{"formula": "GeSb₄Se₄", "sg": "#164", "xc": "r2SCAN+rVV10", "bulk modulus B_0 [GPa]": 35}
{"formula": "ScAg₃GaBi₃", "sg": "#99", "xc": "r2SCAN+rVV10", "formation energy [eV atom⁻¹]": -0.17}
{"formula": "Pa2CoAl3", "sg": "P63/mmc", "case": "no spin", "xc": "r2SCAN", "mean atomic volume [A^3/atom]": 18.1}
{"formula": "Ti8RuCu2Te", "sg": "C2/m", "xc": "HSE06+D3", "mean atomic volume [A^3/atom]": 15.0}
{"formula": "GaGeSb", "sg": "Imm2", "xc": "r2SCAN+rVV10", "calculated density [g/cm³]": 5.52, "cohesive energy of the solid [eV atom⁻¹]": 3.39}
{"formula": "KTaO₂", "sg": "#194", "xc": "r2SCAN+rVV10", "magnetic moment per atom [Bohr magnetons per atom]": 0.00}
{"formula": "CoIr (10-11) surface", "sg": "#187", "xc": "r2SCAN", "surface energy per unit area [J m⁻²]": 2.59}
{"formula": "NbWCo2", "sg": "P4/nmm", "xc": "r2SCAN", "mean atomic volume [A^3/atom]": 14.1}
{"formula": "AgNbS₃", "sg": "#144", "xc": "r2SCAN", "mean atomic volume [A^3/atom]": 21.8}
{"formula": "LiZn₂ScS₄", "sg": "#156", "xc": "r2SCAN+rVV10", "shear modulus of elasticity [GPa]": 35, "elastic modulus [GPa]": 90}
{"formula": "FeIn₂Se₃S", "sg": "#14", "xc": "r2SCAN+rVV10", "formation energy [eV atom⁻¹]": -0.62}
{"formula": "CaAuGaO₄", "sg": "#14", "xc": "r2SCAN", "calculated density [g/cm³]": 6.96, "energy above the convex hull of competing phases [meV per atom]": 41, "cohesive energy of the solid [eV atom⁻¹]": 4.62}
{"formula": "Sr₅P₂O₂", "sg": "#46", "xc": "r2SCAN", "magnetic moment per atom [Bohr magnetons per atom]": 0.00}
{"formula": "CsCr2OsO6", "sg": "P63/mcm", "xc": "r2SCAN with spin-orbit coupling in second variation", "orbital magnetic moment of the most magnetic atom (r2SCAN) [μ_B]": -0.025}
{"formula": "BaTi2Bi2", "sg": "I4/mmm", "xc": "r2SCAN", "shear modulus of elasticity [GPa]": 22, "elastic modulus [GPa]": 55}
{"formula": "Ni₂CrRuO₆", "sg": "#148", "xc": "r2SCAN+U", "highest magnetic moment on any atom [μ_B]": 2.34, "spontaneous magnetization [T]": 0.46, "energy gain of the FM state over the most stable alternative spin configuration [meV per magnetic atom]": -144}
{"formula": "CuSiO₃", "sg": "#51", "case": "double counting: following, bands: pbesol, kelvin: 600", "xc": "PBEsol+DMFT at 600 K", "percentage of magnetic-ion-derived states at the poorer edge of the DMFT gap E_g, reported as 0 if E_g is zero or set by a wide band [%]": 49}
{"formula": "Cr5B", "sg": "P-3m1", "xc": "r2SCAN", "formation energy [eV atom⁻¹]": 0.16}
{"formula": "Li₂Mn₂GeO₅", "sg": "#44", "xc": "HSE06", "calculated band gap E_g [eV]": 1.59}
{"formula": "Pd2HfTaSe6", "sg": "C2/m", "xc": "r2SCAN+rVV10", "magnetic moment per atom [Bohr magnetons per atom]": 0.00}
{"formula": "Cu₂RuO₄", "sg": "#2", "xc": "r2SCAN", "formation energy [eV atom⁻¹]": -0.90}
{"formula": "Mn₃InGaAs₄", "sg": "#156", "xc": "r2SCAN+rVV10", "remark": "the magnetic order is undecided", "magnetic moment per atom [Bohr magnetons per atom]": 1.22}
{"formula": "FeNi₃Ge₄ (10-11) surface", "sg": "#146", "xc": "r2SCAN", "surface energy per unit area [J m⁻²]": 0.77}
{"formula": "SrTiO₂(TeO₃)", "sg": "#14", "xc": "r2SCAN", "formation energy [eV atom⁻¹]": -2.46}
{"formula": "Cr2Se2S", "sg": "Pbcn", "xc": "r2SCAN+rVV10", "mean atomic volume [A^3/atom]": 18.3}
{"formula": "Sr₂Sc₂O₅", "sg": "#62", "xc": "r2SCAN", "calculated density [g/cm³]": 4.27, "energy above the convex hull of competing phases [meV per atom]": 32, "cohesive energy of the solid [eV atom⁻¹]": 6.34}
{"formula": "Be2AlGe2N5", "sg": "P21", "xc": "r2SCAN", "calculated density [g/cm³]": 4.57, "energy above the convex hull of competing phases [meV per atom]": 12, "cohesive energy of the solid [eV atom⁻¹]": 5.21}
{"formula": "Ca₃WInAs₅", "sg": "#8", "xc": "r2SCAN", "formation energy [eV atom⁻¹]": -0.76}
{"formula": "VMo (111) surface", "sg": "#221", "xc": "r2SCAN", "surface energy per unit area [J m⁻²]": 3.20}
{"formula": "Sc2Ag3", "sg": "I4/mmm", "xc": "r2SCAN", "calculated density [g/cm³]": 7.17, "cohesive energy of the solid [eV atom⁻¹]": 3.59, "electronic density of states at the Fermi level N(E_F) [per eV per atom]": 0.622}
{"formula": "CoMnSe₃", "sg": "#29", "xc": "r2SCAN+rVV10", "mean atomic volume [A^3/atom]": 18.0}
{"formula": "LiHg2GaS4", "sg": "I-4", "case": "(103) surface", "xc": "r2SCAN+rVV10", "surface energy per unit area [J m⁻²]": 0.55}